According to DFT (PBEsol), KNa2Sb (Fm-3m) (+1.6% biaxial strain in the (001) plane) has a strain energy per atom of 1.291 meV/atom and an avg. in-plane stress (+ = tension) of 0.534 GPa.